DFT results

[MACE-MPA-0 (machine-learned potential)] Mo2TaW3 in #123 (remark: without LO-TO splitting): maximum zone-center phonon frequency (no LO-TO splitting) = 240 1/cm
[DFT-LDA] AgGaSc in #187, uniaxially strained by -0.75% along [1-100]: average volume per atom = 17 Å³/atom
[vdW-DF] BrO4Sb2Tl in #123: average volume per atom = 18 Å³/atom
[r2SCAN meta-GGA] Pb5S3Te2 in #119 (remark: without LO-TO splitting): maximum zone-center phonon frequency (no LO-TO splitting) = 163 1/cm
[rVV10] Pt3Se4Te2 in #156, +1.6% axial strain along [11-20] at fixed cross-section (remark: without LO-TO splitting): maximum zone-center phonon frequency (no LO-TO splitting) = 194 1/cm
[r2SCAN meta-GGA] AlInRaTe4 in #23, +2.4% axial strain along [100] at fixed cross-section: calculated bandgap energy = 1.6 eV
[PET-OMat-S (machine-learned potential)] AgLa5 in #123, +1% (110) biaxial strain: average volume per atom = 34 Å³/atom
[GGA-PBEsol] As2CsRbSr2 in #99: Debye temperature derived from elastic moduli = 134.4 K
[r2SCAN meta-GGA] nickel titanium in #62, same cell size and shape as TiIr (remark: doubtful): electron-phonon resistivity at 300 K = 141 μΩ cm [experiment: unstrained TiNi (phase not stated): resistivity 100 μΩ cm]
[PET-OMat-S (machine-learned potential)] AlInS3 in #161, uniaxially strained by -3% along [0001]: strain energy per atom = 5.553 meV atom⁻¹, σ_uniaxial (tensile > 0) = -3.021 GPa
[PET-MAD-S 1.6 (machine-learned potential)] AlAs2B4Sb3 in #44, uniaxially strained by +0.75% along [001]: strain energy per atom = 0.417 meV atom⁻¹, σ_uniaxial (tensile > 0) = 1.003 GPa
[PET-OMat-S (machine-learned potential)] Ag2AlGeSr in #44: softest optical mode frequency at q = 0 (negative if unstable) = 59.81 1/cm